formula; symmetry; method; result; expt.
Ag2GeS3; Cmc21; r²SCAN; "mass per unit volume 4.76 g/cm3; signed distance to the hull of all other phases (positive above) 0 meV per atom; cohesive energy 3.38 eV/atom"; density 4.828 g/cm³ (orthorhombic, calculated from lattice parameters, X-ray)
CuDyO8W2; P-1, No. 2; r²SCAN; "mass per unit volume 7.79 g/cm3; signed distance to the hull of all other phases (positive above) 21 meV per atom"; -
Ag2O3Se; P31m, No. 157; r²SCAN+rVV10; "mass per unit volume 5.60 g/cm3; signed distance to the hull of all other phases (positive above) 160 meV per atom; cohesive energy 3.35 eV/atom"; Ag2O3Se (P21/c): density 5.93 g/cm³ (298 K)
Be4NaP3; R-3m, No. 166; r²SCAN+rVV10; "mass per unit volume 2.21 g/cm3; signed distance to the hull of all other phases (positive above) 25 meV per atom; cohesive energy 3.84 eV/atom"; -
KCuTe; P63/mmc; r²SCAN; "mass per unit volume 4.45 g/cm3; signed distance to the hull of all other phases (positive above) -18 meV per atom; cohesive energy 3.04 eV/atom"; -
SrPtN; P42/mmc; r²SCAN+rVV10; "mass per unit volume 8.86 g/cm3; signed distance to the hull of all other phases (positive above) -28 meV per atom; cohesive energy 5.12 eV/atom; DOS at the Fermi level 0.29 per eV per atom"; -
CsF2NbO2; P4/mmm, No. 123; r²SCAN+rVV10; "mass per unit volume 4.89 g/cm3; signed distance to the hull of all other phases (positive above) 5 meV per atom; cohesive energy 5.65 eV/atom"; -
NaCd4As3; R-3m; r²SCAN; "mass per unit volume 5.90 g/cm3; signed distance to the hull of all other phases (positive above) -9 meV per atom; cohesive energy 2.06 eV/atom; DOS at the Fermi level 0.00 per eV per atom"; -